formula; system; functional; remark; lg(r_net / s⁻¹) per site, competing pathways excluded, T = 150 °C; lg(r_net / s⁻¹) per site, competing pathways excluded, T = 250 °C; lg(r_net / s⁻¹) per site, competing pathways excluded, T = 350 °C
a-Al2O3 (7.2 OH/nm²); "reaction O-H* + Ru(EtCp)2 → O-Ru(EtCp)* + EtCpH (Ru(EtCp)2 = bis(ethylcyclopentadienyl)ruthenium) at a full inhibitor layer of acetylacetone (enol) (bound by Hacac + OH* → C5H7O2* + H2O; 3.6 per nm²), at a gas pressure of 10 Pa, in a 1.11 nm² simulation cell"; transition-state theory on HSE06-D3(BJ)//r2SCAN+rVV10; "not checked against measurements; crowded by its periodic images; from a constrained structure, not a true saddle; one patch of a glass that a learned potential made; the final products' energy is unknown; the slab has a lower form; with estimated vibrations"; -54.8; -44.8; -38.0